Simulation summary

An O atom (bonded to 3 In; 3.65 Å from the defect) at an O vacancy (charge +2; the missing O was bonded to 3 In; nearest metals In at 2.4 Å, In at 2.6 Å, In at 2.9 Å, Zn at 3.1 Å and In at 4.0 Å) in reduced-density amorphous InGaZnO4 (ρ = 4.75 g cm⁻³) was studied in r²SCAN (remark: not checked against measurements; a learned potential made the glass; without the cell's charged background, about 0.2 eV higher per unit of positive charge; with the core hole its sign may differ), where its initial-state O 1s core-level shift (CLS) from the mean O binding energy in the defect-free film equals 0.24 eV and its O 1s BE shift (initial state only, same atom, defective minus pristine) equals 0.31 eV. An O atom (bonded to 4 In; 3.28 Å from the defect) at an O vacancy (charge +2; the missing O was bonded to 3 In and 1 Ga; nearest metals Ga at 2.1 Å, In at 2.4 Å, In at 2.6 Å, Ga at 3.2 Å and In at 3.3 Å) in amorphous In-Ga mixed oxide with a molar In-to-Ga ratio of 2:1 was studied in r²SCAN (remark: not checked against measurements; a learned potential made the glass; without the cell's charged background, about 0.2 eV higher per unit of positive charge; with the core hole its sign may differ), where its initial-state O 1s core-level shift (CLS) from the mean O binding energy in the defect-free film equals 0.54 eV and its O 1s BE shift (initial state only, same atom, defective minus pristine) equals 0.42 eV. An O atom (bonded to 2 Ga and 1 Zn; 2.98 Å from the defect) at interstitial H (charge +1; as a hydroxyl; nearest metals Ga at 2.4 Å, Zn at 2.4 Å, Ga at 2.6 Å, Ga at 3.1 Å and Ga at 3.2 Å) in amorphous Ga-Zn oxide (Ga:Zn = 5:1) was studied in r²SCAN (remark: not checked against measurements; a learned potential made the glass; without the cell's charged background, about 0.2 eV higher per unit of positive charge; with the core hole its sign may differ), where its initial-state O 1s core-level shift (CLS) from the mean O binding energy in the defect-free film equals 0.25 eV and its O 1s BE shift (initial state only, same atom, defective minus pristine) equals 0.18 eV. An O atom (bonded to 1 Ga and 2 Zn; 3.08 Å from the defect) at an O vacancy holding one H (charge +1; as H on metal; the missing O was bonded to 4 Zn; nearest metals Zn at 1.8 Å, Zn at 2.0 Å, Zn at 2.5 Å, Zn at 3.0 Å and Ga at 3.0 Å) in amorphous Ga-Zn oxide (Ga:Zn = 1:2) was studied in r²SCAN (remark: not checked against measurements; a learned potential made the glass; without the cell's charged background, about 0.2 eV higher per unit of positive charge; with the core hole its sign may differ), where its initial-state O 1s core-level shift (CLS) from the mean O binding energy in the defect-free film equals -0.12 eV and its O 1s BE shift (initial state only, same atom, defective minus pristine) equals -0.15 eV. Within r²SCAN, an O atom (bonded to 2 Ga and 1 Zn; 3.44 Å from the defect) at an O vacancy (charge 0; the missing O was bonded to 1 In, 1 Ga and 2 Zn; nearest metals Zn at 1.8 Å, Ga at 2.1 Å, In at 2.5 Å, Zn at 2.6 Å and Zn at 2.9 Å) in a-InGaZnO (In:Ga:Zn = 1:1:2) (remark: not checked against measurements; a learned potential made the glass; with the core hole its sign may differ) is found to have an initial-state O 1s core-level shift (CLS) from the mean O binding energy in the defect-free film of 0.30 eV and an O 1s BE shift (initial state only, same atom, defective minus pristine) of 0.06 eV. Within r²SCAN, an O atom (bonded to 1 In and 2 Ga; 2.93 Å from the defect) at an O vacancy holding two H (charge +2; as one H on metal and a hydroxyl; the missing O was bonded to 2 In and 2 Zn; nearest metals In at 2.2 Å, In at 2.6 Å, Zn at 2.7 Å, Zn at 3.0 Å and In at 3.8 Å) in amorphous In-Ga-Zn oxide (In:Ga:Zn = 2:1:2) (remark: not checked against measurements; a learned potential made the glass; the structure isn't a minimum in HSE06; without the cell's charged background, about 0.2 eV higher per unit of positive charge; with the core hole its sign may differ) is found to have an initial-state O 1s core-level shift (CLS) from the mean O binding energy in the defect-free film of -0.27 eV and an O 1s BE shift (initial state only, same atom, defective minus pristine) of -0.28 eV. An O atom (bonded to 1 In and 2 Ga; 3.21 Å from the defect) at an O vacancy holding one H (charge +1; as H on metal; the missing O was bonded to 3 In and 1 Ga; nearest metals Ga at 1.7 Å, In at 2.3 Å, In at 2.6 Å, In at 2.7 Å and In at 3.3 Å) in a-InGaZnO (In:Ga:Zn = 3:1:1) was studied in r²SCAN (remark: not checked against measurements; a learned potential made the glass; without the cell's charged background, about 0.2 eV higher per unit of positive charge; with the core hole its sign may differ), where its initial-state O 1s core-level shift (CLS) from the mean O binding energy in the defect-free film equals 0.09 eV and its O 1s BE shift (initial state only, same atom, defective minus pristine) equals -0.10 eV. An O atom (bonded to 4 In; 3.14 Å from the defect) at interstitial H (charge +1; as a hydroxyl; nearest metals In at 2.5 Å, In at 2.5 Å, In at 2.6 Å, In at 2.7 Å and In at 2.8 Å) in amorphous In2O3 was studied in r²SCAN (remark: not checked against measurements; a learned potential made the glass; without the cell's charged background, about 0.2 eV higher per unit of positive charge; with the core hole its sign may differ), where its initial-state O 1s core-level shift (CLS) from the mean O binding energy in the defect-free film equals 0.01 eV and its O 1s BE shift (initial state only, same atom, defective minus pristine) equals 0.10 eV. Within r²SCAN, an O atom (bonded to 2 In, 1 Ga and 1 Zn; 2.78 Å from the defect) at interstitial H (charge -1; as H on metal; nearest metals Zn at 1.7 Å, In at 2.0 Å, Zn at 2.4 Å, Zn at 3.1 Å and Ga at 3.3 Å) in amorphous In-Ga-Zn oxide (In:Ga:Zn = 1:1:4) (remark: not checked against measurements; a learned potential made the glass; usually not the lowest form at this charge; without the cell's charged background, about 0.2 eV higher per unit of positive charge; with the core hole its sign may differ) is found to have an initial-state O 1s core-level shift (CLS) from the mean O binding energy in the defect-free film of 0.28 eV and an O 1s BE shift (initial state only, same atom, defective minus pristine) of -0.23 eV. Within r²SCAN, an O atom (bonded to 3 Ga; 3.56 Å from the defect) at interstitial H (charge +1; as a hydroxyl; nearest metals Ga at 2.4 Å, Ga at 2.5 Å, Ga at 2.6 Å, Ga at 2.6 Å and Ga at 2.7 Å) in amorphous Ga2O3 (remark: not checked against measurements; a learned potential made the glass; without the cell's charged background, about 0.2 eV higher per unit of positive charge; with the core hole its sign may differ) is found to have an initial-state O 1s core-level shift (CLS) from the mean O binding energy in the defect-free film of -0.58 eV and an O 1s BE shift (initial state only, same atom, defective minus pristine) of 0.13 eV. An O atom (bonded to 3 Ga; to 1 In and 3 Ga without the defect; 2.77 Å from the defect) at an O vacancy holding one H (charge -1; as H on metal; the missing O was bonded to 1 In and 3 Ga; nearest metals In at 2.0 Å, Ga at 2.1 Å, Ga at 2.2 Å, Ga at 2.4 Å and Ga at 3.2 Å) in amorphous In-Ga mixed oxide with a molar In-to-Ga ratio of 1:2 was studied in r²SCAN (remark: not checked against measurements; a learned potential made the glass; metals trap two of the electrons, and in HSE06 such forms are almost never as stable as charge +1; without the cell's charged background, about 0.2 eV higher per unit of positive charge; with the core hole its sign may differ), where its initial-state O 1s core-level shift (CLS) from the mean O binding energy in the defect-free film equals 0.28 eV and its O 1s BE shift (initial state only, same atom, defective minus pristine) equals -0.06 eV. Within r²SCAN, an O atom (bonded to 1 In and 3 Zn; 3.05 Å from the defect) at an O vacancy holding one H (charge +1; as H on metal; the missing O was bonded to 3 In and 1 Zn; nearest metals Zn at 1.9 Å, In at 2.2 Å, In at 2.6 Å, In at 2.7 Å and Zn at 2.7 Å) in amorphous In-Zn mixed oxide with a molar In-to-Zn ratio of 1:1 (remark: not checked against measurements; a learned potential made the glass; without the cell's charged background, about 0.2 eV higher per unit of positive charge; with the core hole its sign may differ) is found to have an initial-state O 1s core-level shift (CLS) from the mean O binding energy in the defect-free film of 0.37 eV and an O 1s BE shift (initial state only, same atom, defective minus pristine) of 0.14 eV. An O atom (of a hydroxyl; neighbours Zn at 2.04 Å (which has 4 O), In at 2.17 Å (5 O), In at 2.25 Å (6 O); H at 1.006 Å; 1.01 Å from the defect) at interstitial H (charge -1; as a hydroxyl; nearest metals Zn at 2.7 Å, In at 2.8 Å, In at 2.8 Å, In at 2.8 Å and Zn at 2.9 Å) in a-InGaZnO (In:Ga:Zn = 5:1:3) was studied in r²SCAN (remark: not checked against measurements; a learned potential made the glass; it may ionize in a larger cell; metals trap two of the electrons, and in HSE06 such forms are almost never as stable as charge +1; includes a lasting rearrangement of the glass; without the cell's charged background, about 0.2 eV higher per unit of positive charge; with the core hole its sign may differ), where its initial-state O 1s core-level shift (CLS) from the mean O binding energy in the defect-free film equals 0.59 eV and its O 1s BE shift (initial state only, same atom, defective minus pristine) equals 0.96 eV. Within r²SCAN, an O atom (bonded to 3 In and 1 Ga; 3.90 Å from the defect) at interstitial H (charge -1; as H on metal; nearest metals Ga at 1.5 Å, Ga at 3.0 Å, In at 3.0 Å, Ga at 3.1 Å and Ga at 3.2 Å) in amorphous In-Ga mixed oxide with a molar In-to-Ga ratio of 3:1 (remark: not checked against measurements; a learned potential made the glass; usually not the lowest form at this charge; without the cell's charged background, about 0.2 eV higher per unit of positive charge; with the core hole its sign may differ) is found to have an initial-state O 1s core-level shift (CLS) from the mean O binding energy in the defect-free film of 0.62 eV and an O 1s BE shift (initial state only, same atom, defective minus pristine) of -0.11 eV. An O atom (neighbours Zn at 1.95 Å (which has 4 O), Zn at 2.03 Å (4 O), Zn at 2.07 Å (4 O), In at 2.14 Å (4 O); 2.54 Å from the defect) at an O vacancy holding one H (charge +1; as H on metal; the missing O was bonded to 1 In and 4 Zn; nearest metals Zn at 1.8 Å, Zn at 2.2 Å, In at 2.2 Å, Zn at 2.6 Å and Zn at 2.7 Å) in amorphous In-Zn mixed oxide with a molar In-to-Zn ratio of 1:5 was studied in r²SCAN (remark: not checked against measurements; a learned potential made the glass; without the cell's charged background, about 0.2 eV higher per unit of positive charge; with the core hole its sign may differ), where its initial-state O 1s core-level shift (CLS) from the mean O binding energy in the defect-free film equals 0.22 eV and its O 1s BE shift (initial state only, same atom, defective minus pristine) equals -0.36 eV.